CuAuAl<sub>2</sub>S<sub>4</sub> (copper gold aluminum sulfide) (I-4)
functional: r2SCAN meta-GGA
remark: doubtful: the cell and its end members may not have kept one structure
energy relative to the composition-weighted average of CuAlS<sub>2</sub> and AuAlS<sub>2</sub> in their I-42d forms: 4.222 meV per atom